LaPd4Ga (Cmmm), Sn substituting for Ga, 25% Sn; r2SCAN+D3(BJ)-ATM; DOS near E_F (about ±0.4 eV): 0.362 states/eV per atom